Computed values

* monoclinic HfO2 (P21/c), S on O's site next to a vacancy of O, on the O site with 3 Hf neighbours at a mean 2.08 Å and the O site with 3 Hf neighbours at a mean 2.08 Å, net spin 1 μB at charge +3 and 0 μB at charge +2, in a metastable form at charge +2: HISS (remark: it has rearranged away from the named sites; one charge is never the lowest (negative U); from an extrapolated curve; such barriers missed their lab check, and real ones can be far lower) classical capture barrier from the configuration-coordinate curves (electron capture at charge +3) 1.90 eV
* 4H-SiC (P63mc), B on C's site next to a vacancy of Si, on the hexagonal site of Si and the quasi-cubic site of C, net spin 1 μB at charge +2 and 0 μB at charge +1, in a metastable form at charge +1: HISS (remark: it has rearranged away from the named sites; a lower state was found; one charge is never the lowest (negative U); the same atoms are lower as another defect; such barriers missed their lab check, and real ones can be far lower) classical capture barrier from the configuration-coordinate curves (electron capture at charge +2) 1.52 eV, Marcus capture barrier (electron capture at charge +2) 1.33 eV
* β-Ga2O3 (C2/m), Zr on Ga's site next to a vacancy of Ga, on the Ga site with 4 O neighbours at a mean 1.84 Å and the Ga site with 6 O neighbours at a mean 2.00 Å, net spin 1 μB at charge -1 and 0 μB at charge -2, in a metastable form at charge -1 and -2: DFT (r2SCAN) (remark: one charge is never the lowest (negative U); the host also self-traps holes; such barriers missed their lab check, and real ones can be far lower) classical capture barrier from the configuration-coordinate curves (hole capture at charge -2) 0.11 eV, Marcus capture barrier (hole capture at charge -2) 0.02 eV